[r2SCAN+rVV10] α-cristobalite SiO2(101) with 4.9 single Si-OH groups per nm², reaction O-SiMe2(NMe2)* + O3 → O-SiMe2(NMeCH2-OOOH)* (oxidant's insertion; following O-H* + SiMe2(NMe2)2 → O-SiMe2(NMe2)* + HNMe2; the grafted Si is bonded to one O of the surface), 1.63 nm² cell: Bader atomic charge Q(C) of the reacting atom in the transition-state structure = 0.39 e, Bader atomic charge Q(H) of the reacting atom in the transition-state structure = 0.28 e